Calculated properties

Formula  Space group  System  Theory  Remark  Result  observed
GeMgNa2Te4  I-4  -  PBEsol0  -  theoretical smallest direct gap 2.642 eV  -
Fe2Co  P-3m1  -1.5% biaxial strain in the (0001) plane  PBEsol  without LO-TO splitting  maximum zone-center phonon frequency (no LO-TO splitting) 306 cm^-1  -
KYRuH6  F-43m  -  PBE0  -  theoretical smallest direct gap 4.531 eV; GH 32.94 GPa; Young's modulus (Voigt–Reuss–Hill average) 84.31 GPa; elastic modulus C11 124.2 GPa; elastic modulus C12 33.63 GPa; elastic modulus C44 26.57 GPa  -
Sn2PtS4Se2  P3m1  -  r2SCAN+rVV10  -  atomic volume 23 Å^3/atom  -
Cs2KI3  P-3m1  -  rSCAN  doubtful: it includes the strain energy of another functional's geometry  heat of formation -1.8 eV per atom  -
ordered In0.5Al0.5P0.25Sb0.75  Pmm2  -  PET-OMat-S (machine-learned potential)  -  heat of formation -0.2 eV per atom  -
Ga5P3Sb2  I-4m2  -  PBEsol  -  lowest optical-branch frequency at the BZ center (negative for an imaginary mode) 42.49 cm^-1; orientation-averaged phonon thermal conductivity at room temperature 14.23 W/(m K); phonon thermal conductivity κph in the plane normal to c at room temperature 17.09 W/(m K); mean phonon thermal conductivity κph at room temperature, excluding phonon-isotope scattering 14.52 W/(m K)  -
BiO4Ta  I41/amd  lattice fixed to that of BiVO4  MS1  -  theoretical band gap 2.9 eV  unstrained BiO4Ta (phase not stated): band gap = 2.6 eV
In6GaSb7  R3m  -  r2SCAN  -  crystal density 5.566 g/cm3; average nearest-neighbor distance 2.798 Å; a-axis length 4.596 Å; unit cell dimension c 78.83 Å; avg. NN distance at the Sb site (4 neighbors) 2.815 Å  -
Be3MgSeTe3  R3m  -1.6% uniaxial deformation along [0001]  HSE06  -  a-axis length 4.027 Å; unit cell dimension c 39.73 Å; crystal density 4.581 g/cm3; average nearest-neighbor distance 2.390 Å; minimum first-shell distance around Mg 2.657 Å; largest Mg–ligand distance in the first coordination shell 2.753 Å  -
As2CaCu2La  P-3m1  -  SevenNet-0 (machine-learned potential)  -  elastic modulus C44 21.27 GPa; ν_VRH 0.344; longitudinal wave velocity of the polycrystalline aggregate 4.123 km/s; speed of sound (shear waves, polycrystal) 2.009 km/s; Debye temperature from elastic wave velocities 244.6 K  -
Al3PdZr2  R-3m  +1.5% uniaxial deformation along [1-100]  PET-OMat-S (machine-learned potential)  without LO-TO splitting  maximum zone-center phonon frequency (no LO-TO splitting) 430 cm^-1  -
Br3CsIn  Imm2  (001) in-plane biaxial strain of -4.5%  r2SCAN  -  a-axis length 8.907 Å; length of lattice vector b 14.12 Å; unit cell dimension c 6.681 Å; crystal density 3.853 g/cm3; average nearest-neighbor distance 2.770 Å; minimum first-shell distance around Cs 3.547 Å  -
CoZr2  I4/mcm  -  HSE06  -  theoretical band gap 0.0 eV  band gap = 0 eV (a metal, no gap)
ordered Ga0.2Al0.8Sb0.4As0.6  R3m  -  PET-OMat-S (machine-learned potential)  -  elastic modulus C44 29.62 GPa; ν_VRH 0.254; theoretical Vickers hardness (Hv, empirical model) 4.935 GPa; longitudinal wave velocity of the polycrystalline aggregate 4.920 km/s; speed of sound (shear waves, polycrystal) 2.826 km/s; Debye temperature from elastic wave velocities 314.6 K  -
AgAsCl6Cs  C2  -  r2SCAN  -  theoretical band gap 0.0 eV  -